Task: estimate the DFT (r2SCAN) result for karrooite (magnesium dititanate) [No. 63] (-1% (100) biaxial strain) (remark: doubtful).
Answer: hole mass (harmonic mean over directions) 1.041 m_e

Task: estimate the DFT (LDA) result for P-aurous bromide (+2.4% (001) biaxial strain).
Answer: hole mass (harmonic mean over directions) 0.629 m_e

Task: estimate the DFT-PBE result for tetragonal Li3AgO3 (lithium silver oxide) [No. 136].
Answer: hole mass (harmonic mean over directions) 1.730 m_e, shear modulus (Hill average) 33.88 GPa, Young's modulus (Hill average) 88.16 GPa, elastic constant C11 121.2 GPa, elastic constant C12 49.80 GPa and elastic constant C13 52.82 GPa

Task: estimate the GFN1-xTB (tight binding) result for 24R-carborundum (+1% biaxial (0001) strain at constant perpendicular cell length).
Answer: hole mass (harmonic mean over directions) 0.915 m_e
Experiment gives unstrained SiC (phase not stated) a hole mass of 1 m_e.

Q: What does DFT (r2SCAN) give for monoclinic Mg2CdSnO4 (magnesium cadmium tin oxide) [No. 6] (remark: doubtful)?
A: The hole mass (harmonic mean over directions) is 0.560 m_e.

Q: What does DFT-PBE give for CdHgZn2S4 [Cm] (-3% biaxial strain in the (100) plane)?
A: The hole mass (harmonic mean over directions) is 0.301 m_e.

Task: estimate the DFT (LDA) result for monoclinic NiSnNb2O8 (nickel tin niobium oxide) [No. 12] (remark: doubtful).
Answer: hole mass (harmonic mean over directions) 6.223 m_e

Q: What does DFT-PBEsol give for tetragonal Pb2ZrTiO6 (lead zirconate titanate 50/50) [No. 99] (+1.2% (110) biaxial strain)?
A: The hole mass (harmonic mean over directions) is 0.524 m_e, the energy relative to the unstrained cell is 2.160 meV/atom and the mean in-plane stress, positive in tension is 2.397 GPa.

Q: What does DFT-PBEsol give for monoclinic HfTiO4 (hafnium titanate) [No. 7] (-0.5% (010) biaxial strain) (remark: doubtful)?
A: The hole mass (harmonic mean over directions) is 1.259 m_e.

Q: What does DFT (r2SCAN) give for Ga3PAs2 [Cc] (+0.75% biaxial strain in the (010) plane)?
A: The hole mass (harmonic mean over directions) is 0.171 m_e, the energy relative to the unstrained cell is 1.205 meV/atom and the mean in-plane stress, positive in tension is 1.272 GPa.

Q: What does TPSS give for thortveitite-type indium digermanate (-1% [010] uniaxial strain) (remark: doubtful)?
A: The hole mass (harmonic mean over directions) is 1.225 m_e.

Task: estimate the DFT (LDA) result for YGaAl2N4 [C2/m] (+0.5% uniaxial strain along [100]).
Answer: hole mass (harmonic mean over directions) 0.471 m_e, energy relative to the unstrained cell 0.330 meV/atom and uniaxial stress, positive in tension 2.140 GPa

Q: What does DFT-PBE give for rhombohedral Li2NbTaO6 (lithium niobium tantalum oxide) [No. 146]?
A: The hole mass (harmonic mean over directions) is 1.831 m_e.

Task: estimate the AM05 result for rhombohedral BiAlO3 (bismuth aluminum oxide) [No. 160] (+1.5% [11-20] uniaxial strain).
Answer: hole mass (harmonic mean over directions) 1.374 m_e

Task: estimate the DFT-PBE result for orthorhombic SnSi3O8 [No. 71].
Answer: hole mass (harmonic mean over directions) 1.387 m_e, shear modulus (Hill average) 141.9 GPa and Young's modulus (Hill average) 353.9 GPa

Q: What does DFT (LDA) give for trigonal AlPO4 (aluminium orthophosphate) [No. 152] (lattice fixed to that of FePO4) (remark: doubtful)?
A: The hole mass (harmonic mean over directions) is 3.382 m_e.

Q: What does DFT-PBEsol give for tetragonal Sr2HgCrS4 (strontium mercury chromium sulfide) [No. 123] (strained +3% in shear between [001] and [100])?
A: The hole mass (harmonic mean over directions) is 0.152 m_e, the largest spin moment on one atom is 2.800 μB, the energy relative to the unstrained cell is 0.091 meV/atom and the shear stress is 0.042 GPa.

Task: estimate the DFT (r2SCAN) result for Sn2ZrTiO6 [Pmm2] (+1.5% uniaxial strain along [010]) (remark: doubtful).
Answer: hole mass (harmonic mean over directions) 0.526 m_e

Q: What does optB86b-vdW give for orthorhombic Pb2BiNbO6 (lead bismuth niobium oxide) [No. 38]?
A: The hole mass (harmonic mean over directions) is 0.676 m_e.

Task: estimate the DFT-PBEsol result for monoclinic Ge2SiN4 [No. 9] (-1% [010] uniaxial strain) (remark: doubtful).
Answer: hole mass (harmonic mean over directions) 1.369 m_e

Task: estimate the DFT (r2SCAN) result for monoclinic Zr2Si2SO7 [No. 8].
Answer: hole mass (harmonic mean over directions) 1.574 m_e

Task: estimate the GLLB-SC result for trigonal Mo2S3Te [No. 156] (-3% (0001) biaxial strain) (remark: doubtful).
Answer: hole mass (harmonic mean over directions) 1.066 m_e

Q: What does DFT (LDA) give for monoclinic In3SbS2Se4 [No. 8]?
A: The hole mass (harmonic mean over directions) is 0.500 m_e.

Task: estimate the DFT-PBEsol result for wolframite nickel tungsten oxide (-0.75% [001] uniaxial strain) (remark: doubtful).
Answer: hole mass (harmonic mean over directions) 1.705 m_e

Q: What does DFT (r2SCAN) give for monoclinic H2CdGeO4 [No. 6]?
A: The hole mass (harmonic mean over directions) is 1.553 m_e.

Task: estimate the DFT (LDA) result for rhombohedral GaAlSbAs [No. 160].
Answer: hole mass (harmonic mean over directions) 0.121 m_e, shear modulus (Hill average) 38.14 GPa, Young's modulus (Hill average) 95.48 GPa, elastic constant C11 122.4 GPa and elastic constant C12 38.92 GPa

Q: What does vdW-DF-cx give for rhombohedral ScIn2GaO6 (scandium indium gallium oxide) [No. 146] (remark: doubtful)?
A: The hole mass (harmonic mean over directions) is 1.886 m_e.

Task: estimate the DFT-PBEsol result for monoclinic GaSc6InN8 (gallium scandium indium nitride) [No. 12].
Answer: hole mass (harmonic mean over directions) 0.328 m_e

Q: What does optB88-vdW give for WTeMo2O12 [Cm] (-1.5% biaxial strain in the (001) plane, other dimensions held) (remark: doubtful)?
A: The hole mass (harmonic mean over directions) is 1.565 m_e.

Task: estimate the DFT-PBE result for Zn2As2O7 [C2/m] (+1.2% biaxial strain in the (010) plane).
Answer: hole mass (harmonic mean over directions) 1.633 m_e, energy relative to the unstrained cell 1.269 meV/atom and mean in-plane stress, positive in tension 1.703 GPa

Task: estimate the optB88-vdW result for orthorhombic In2AlN3 (indium aluminum nitride) [No. 71].
Answer: hole mass (harmonic mean over directions) 0.543 m_e

Q: What does DFT-PBEsol give for bixbyite aluminum(III) oxide [No. 206] (remark: doubtful)?
A: The hole mass (harmonic mean over directions) is 3.632 m_e.